SCAN+rVV10 predicts that a (100)-oriented tetragonal MgY₂Cu₂ surface in #127 (3.8 Å thick film) has an electron work function of 3.12 eV.
MS0 predicts that a sheet of VPt2S4Te2 in C2/m (1 layer) (remark: doubtful: the cells may differ in a second way, such as a distortion that only some of them made, so their differences needn't come from the stated change) has an electron work function of 5.15 eV.
PBEsol gives a (100)-oriented tetragonal PtPd₄Ni₄ surface in #139 (8.0 Å thick film) an electron work function of 4.74 eV.
PBEsol gives a (010) film of Ta5Ru (about 14 Å thick ({110} on the underlying cubic axes)) an electron work function of 4.80 eV.